Computed values

* N4V2Zr (Cmcm, no. 63): PET-OMat-S (machine-learned potential) highest zone-center phonon frequency of the computed cell 672.9 1/cm
* HgFeC4N4S4 (I-4): PBEsol lattice parameter along the a axis 11.08 angstrom, lattice constant c 4.722 angstrom
* Y2TiPd9 (P4/mmm), neutral Pd vacancy (site 2 of 4), 24-atom cell, from the pure elements: MS-PBEl (remark: doubtful: it includes the strain energy of another functional's geometry) E_f 1.53 eV
* TaNbAs2 (Imm2), neutral As vacancy (next to 2 Nb and 4 Ta), under -2.4% of biaxial strain in the (001) plane ({001} on the underlying tetragonal axes), 36-atom cell, from the pure elements: HSE06 (remark: doubtful: it includes the strain energy of another functional's geometry) E_f 4.33 eV
* Ba2Pd4Zn3Ga (P-4m2), neutral Ga interstitial, 30-atom cell, from the pure elements: r2SCAN E_f 0.91 eV
* Hf5Ru6Sn (Immm): PET-OMAD-S (machine-learned potential) isotropic shear modulus μ (Hill approximation) 106.9 GPa, E_VRH 271.9 GPa, ν_VRH 0.272
* Sc4InGa (Amm2): SG4 D(E) averaged from about 0.4 eV below to about 0.4 eV above EF 1.184 states/eV per atom
* MoTa2(1 0 0) slab (C2/m, no. 12), film 4.0 angstroms in thickness: HSEsol vacuum work function 4.21 eV
* Rh3Sn5Y2 (P21, no. 4), aluminum at the tin position (site 5 of 5), sublattice concentration 1/20: PBEsol substitution energy 0.19 eV
* Pt5Pd3 (R-3m), neutral Pd vacancy, 32-atom cell, Pd-rich: PBEsol E_f 1.07 eV
* O8Pb2TeU (P21/c, no. 14), neutral oxygen monovacancy (site 3 of 4), 24-atom host supercell: PBEsol mean outward displacement of first-shell atoms from the defect site 0.135 angstrom, maximum host-atom displacement 0.340 angstrom
* B3KO6Zn (P-1, no. 2), bismuth at the zinc position, sublattice concentration 1/4: r2SCAN+D4 (remark: doubtful: differences from other cells or methods may come from unequal k-meshes, smearings or other settings) max. atomic spin moment ms 0.179 μ_B